Computed values

When BaSnS2 [P21/c] is calculated with DFT (PBE), the energy of formation is -1.3 eV/atom.
We ran DFT (r2SCAN) on rhombohedral Al4Si2C5 [R-3m, #166] (non-spin-polarized) and found that its energy of formation is -0.2 eV/atom.
We ran DFT (r2SCAN) on hexagonal Zr5MnIn3 [P6_3/mcm, #193] and found that its energy of formation is -0.3 eV/atom.
When K2MoF6 [I4/mmm] is calculated with DFT (r2SCAN), the energy of formation is -2.9 eV/atom.
When AgVF6 [P312] is calculated with r²SCAN+U, the energy of formation is -2.5 eV/atom.
We ran PBE+D3 on triclinic N2S6O3 [P1, #1] and found that its energy of formation is -0.1 eV/atom.
We ran DFT (PBE) on orthorhombic LiYMgNiAl2 [Cmcm, #63] and found that its energy of formation is -0.4 eV/atom.
We ran DFT (r2SCAN) on tetragonal LiPrO2 [I4/mcm, #140] and found that its energy of formation is -2.6 eV/atom.
We ran DFT (r2SCAN) on rhombohedral Zr2CuAl3 [R-3m, #166] and found that its energy of formation is -0.6 eV/atom.
We ran DFT (r2SCAN) on tetragonal NaAuF4 [P4/mcc, #124] and found that its energy of formation is -1.8 eV/atom.
When monoclinic RbCoF4 [P2_1/c, #14] is calculated with r²SCAN+U, the energy of formation is -2.5 eV/atom.
When Ag3AuS2 [R-3m] is calculated with r²SCAN+rVV10, the energy of formation is 0.0 eV/atom.